Computed values

At the PBEsol level, the (100) surface of NbPd2 (space group I4/mmm) (5.0 Å film) shows a specific surface energy of 2.49 J/m².
According to PET-OMat-S (machine-learned potential), the (110) surface of AuAg4 (space group I4/mmm) (4.1 Å film) has a specific surface energy of 0.84 J/m².
According to HSE06, the (001) surface of AuAl (space group P4/nmm) (10.5 Å film) (remark: doubtful: it includes the strain energy of another functional's geometry) has a specific surface energy of 0.91 J/m².
At the HSE06 level, the (010) surface of NaC (space group Immm) (8.1 Å film) shows a specific surface energy of 0.54 J/m².
According to HSEsol, a (1 0 0) slab of Ca2MoO5 (space group C2) (12.9 Å thin film) (remark: doubtful: it includes the strain energy of another functional's geometry) has a specific surface energy of 1.07 J/m².
According to EAM (force field), a (1 0 0) slab of PtPd2Ag6 (space group C2/m) (4.2 Å thin film) has a specific surface energy of 1.36 J/m².
At the PBEsol level, the (110) surface of TiNb (space group I4/mmm) (14.7 Å film) shows a specific surface energy of 2.13 J/m².
At the r2SCAN+rVV10 level, a (11-20) slab of V4ZnGeC2 (space group P-6m2) (5.9 Å thin film) shows a specific surface energy of 2.87 J/m².
At the LDA level, a (1 1 0) slab of TiV5 (space group C2/m) (14.5 Å thin film) (remark: doubtful: it includes the strain energy of another functional's geometry) shows a specific surface energy of 2.69 J/m².
At the r2SCAN+rVV10 level, a (1 0 0) slab of ZrNi2Si2 (space group I4/mmm) (9.3 Å thin film) shows a specific surface energy of 2.66 J/m².
According to r2SCAN+SOC, the (101) surface of Ti3Sb (space group I4/mcm) (9.3 Å film) (remark: doubtful: it includes the strain energy of another functional's geometry) has a specific surface energy of 1.55 J/m².
At the PBEsol level, a (1 0 0) slab of FeNi4Al (space group C2/m) (7.6 Å thin film) shows a specific surface energy of 2.63 J/m².